Within MACE-MPA-0 (machine-learned potential), Sc2FeRuIn2 (Amm2, No. 38) (+1.2% uniaxial strain along [100]) is found to have a mean atomic volume of 18.3 Å3/atom. HfPd2Mn (I4/mmm, No. 139) was studied in PBEsol+SOC, where its DOS within ~0.2 eV of E_F equals 0.780 states/eV per atom, its largest local magnetic moment (spin contribution) equals 3.466 μB and its largest absolute orbital contribution to an atom's magnetic moment equals 0.023 μB. MgNiIn (I4mm, No. 107) was studied in r2SCAN+rVV10, where its DOS within ~0.2 eV of E_F equals 0.376 states/eV per atom and its ⟨v_F⟩ equals 6.537 10⁵ m/s. Mg3Ga2O6 (R3m, No. 160) (-2.4% biaxial strain in the (0001) plane, other dimensions held) was studied in DFT (PBEsol), where its lowest ω_opt(Γ) (< 0 if imaginary) equals 57.42 1/cm, its mean clamped-ion dielectric constant equals 3.554, its orientationally averaged refractive index in the long-wavelength limit equals 1.885 and its birefringence n_∥ − n_⊥ relative to the optic axis equals -0.046. Within DFT-LDA, CaLaSe2 (P4/mmm, No. 123) (remark: without LO-TO splitting) is found to have a highest Γ-point phonon frequency of 201 1/cm. VZn2 (P6/mmm) was studied in HSE06 hybrid DFT (remark: not the ground state; doubtful), where its DOS within ~0.2 eV of E_F equals 0.381 states/eV per atom and its ⟨v_F⟩ equals 3.676 10⁵ m/s. Within PBEsol+D3(BJ), CsMg4P2As (P4/mmm, No. 123) is found to have a mean atomic volume of 23.9 Å3/atom. Within r2SCAN meta-GGA, KSbO2 (C2/c, No. 15) is found to have a mean clamped-ion dielectric constant of 3.542 and an orientationally averaged refractive index in the long-wavelength limit of 1.882.